Computed values

MACE-MPA-0 (machine-learned potential) predicts that Li6InSn in P-6m2 has a frequency of the lowest Γ-point optical mode (negative values denote imaginary frequencies) of 44.05 1/cm. GGA-PBEsol predicts that TeN2 in Fd-3m has a frequency of the lowest Γ-point optical mode (negative values denote imaginary frequencies) of -256.7 1/cm.